DFT results

hydroxylated wurtzite ZnO(0001), with 5.6 bridging OH per nm², Si atom (bonded to 3 H and N) of intact adsorbed trisilylamine, coverage 0.92 per nm²
functional: HSE06 ΔSCF on r2SCAN+rVV10 geometries
remark: not checked against measurements; the slab has an unscreened polarization field; at best metastable, as a reacted form is lower; a bond of the surface opens
Si 2p3/2 core-level shift with respect to gaseous SiH₃(NSi₂H₆) (its Si bound to 3 H and N): -2.89 eV

transition state of the gas-phase ligand exchange Al(CH3)2Cl + Si(CH3)3(N(CH3)2) → Al(N(CH3)2)(CH3)Cl + Si(CH3)4, reaction path with spin multiplicity 1
functional: ωB97X-D3(BJ)
length of the developing silicon–carbon bond: 2.25 angstrom
MBO of the forming Si–C bond: 0.54

Ti₃AlC(001)/amorphous HfO₂/Ti₃AlC(001), Hf atom (bonded to 6 O at 2.00 to 2.30 Å; bonded to the added O; 2.7 Å into the amorphous HfO2 from the electrode's outer plane) at interstitial O (1.8 Å into the amorphous HfO2 from the electrode's outer plane) in a stack
functional: r2SCAN ΔSCF
remark: atoms' shifts narrowly missed their lab check; one small model of the interface; the stack's own moments are left out; without the defect, a final state screened by an electron from the metal, up to 1 eV under the poorly screened one; a final state screened by an electron from the metal, up to 1 eV under the poorly screened one; the frozen core made Hf's shifts 21% too large in test molecules
E_B(Hf 4f, with defect) − E_B(Hf 4f, same atom without defect): 0.48 eV

Be/Hf co-doped rocksalt GaN with 8.33% Be and 8.33% Hf on the cation sites, zero stress, one Ga₄₀Be₄Hf₄N₄₈ special quasirandom structure (SQS)
functional: r2SCAN+rVV10
remark: not checked against measurements
a lattice parameter: 4.246 angstrom